Crystal & Symmetry & Theory & Result \\
\hline
Ce$_{2}$EuS$_{2}$F$_{4}$ & I4/mmm, #139 & DFT-r2SCAN & 5d-projected local density of states at the Fermi level per eV per cerium atom 0.14; 4f-projected local density of states at the Fermi level per eV per cerium atom 1.10; 5d-projected local density of states at the Fermi level per eV per europium atom 0.004; 4f-projected local density of states at the Fermi level per eV per europium atom 4.73; 3p-projected local density of states at the Fermi level per eV per sulfur atom 0.007; 2p-projected local density of states at the Fermi level per eV per fluorine atom 0.022 \\
Zr$_{2}$FeCo$_{3}$ & R$\bar{3}$m, #166 & DFT-r2SCAN & L* (CIELAB colour) 81; CIELAB a* (+ red, − green) -2; b* (CIELAB color) 2; C* 2 \\
Mn$_{2}$CoIr$_{9}$ & P4/mmm, #123 & DFT-r2SCAN & absolute value of the nuclear quadrupole coupling constant of cobalt 14.4 MHz; frequency of the uppermost Co NQR line 3.08 MHz \\
TiCoPd$_{2}$ & P4/mmm, #123 & DFT-r2SCAN & Pd–Pd nearest-neighbor distance 2.69 Å; closest Ti–Co contact distance 2.69 Å \\